We ran r2SCAN meta-GGA on Ta$_4$NbIr$_5$ (space group P4/mmm, No. 123) and found that its states at Fermi level with spin-orbit coupling is 0.72 per eV per atom and its cohesive energy with spin-orbit coupling is 7.48 eV/atom.
When CsNa$_2$BiCl$_6$ (space group R3, No. 146) is calculated with r2SCAN+rVV10 shifted to the HSE06 gap, the refractive index at 589 nm (across c) is 1.84 and the refractive index at 589 nm (along c) is 1.83.
We ran r2SCAN meta-GGA on Pb$_2$(CO$_3$)F$_2$ (space group Pbcn, No. 60) and found that its elastic constant (C44) is 24.5 GPa, its elastic constant (C55) is 22.4 GPa and its elastic constant (C66) is 22.8 GPa.
When C34H32Cl4CuN6O2 (space group P-1) is calculated with r2SCAN+rVV10, the energy of formation is -0.07 eV per atom.